Computed values

According to r²SCAN, AlSCl (P2₁3) has a shear modulus of elasticity of 7 GPa and a Young modulus of 15 GPa.
At the r²SCAN+U level, InMoO3 (R-3) shows a shear modulus of elasticity of 62 GPa and a Young modulus of 169 GPa.
At the r²SCAN level, Be₆GeO₈ (I4̄2m) shows a shear modulus of elasticity of 126 GPa and a Young modulus of 309 GPa.
At the r²SCAN level, BaPd (Cmcm) shows a shear modulus of elasticity of 15 GPa and a Young modulus of 38 GPa.
According to r²SCAN, Mg₅SiAs₂ (R3̄m) has a shear modulus of elasticity of 31 GPa and a Young modulus of 80 GPa.
At the r²SCAN+rVV10 level, Ba₄Pt (R3̄m) shows a shear modulus of elasticity of 5 GPa and a Young modulus of 14 GPa.
At the r²SCAN+rVV10 level, CdSn₂I₆ (R3̄) shows a shear modulus of elasticity of 8 GPa and a Young modulus of 20 GPa.
At the r²SCAN level, PbGeTe₂ (R3m) shows a shear modulus of elasticity of 17 GPa and a Young modulus of 43 GPa.
At the r²SCAN level, Sr₂LaV₂O₇ (I4/mmm) shows a shear modulus of elasticity of 85 GPa and a Young modulus of 218 GPa.
According to GGA-PBEsol, NaV2Te4 (C2/m) has a shear modulus of elasticity of 16 GPa and a Young modulus of 41 GPa.
According to r²SCAN, Mg₆Pd₃Sn (P4/mmm) has a shear modulus of elasticity of 19 GPa and a Young modulus of 52 GPa.
At the r²SCAN level, GeSi₇C₈ (C2) shows a shear modulus of elasticity of 197 GPa and a Young modulus of 457 GPa.
At the GGA-PBEsol level, dicobalt phosphide (Fm3̄m) shows a shear modulus of elasticity of 121 GPa and a Young modulus of 312 GPa.
According to r²SCAN, RuSb₂O₆ (P4₂/mnm) has a shear modulus of elasticity of 86 GPa and a Young modulus of 225 GPa.
At the r²SCAN level, Y₈CP₆ (Fm3̄m) shows a shear modulus of elasticity of 59 GPa and a Young modulus of 143 GPa.
At the r²SCAN+rVV10 level, Ra7BaPd2Te2 (P-3m1) shows a shear modulus of elasticity of 6 GPa and a Young modulus of 16 GPa.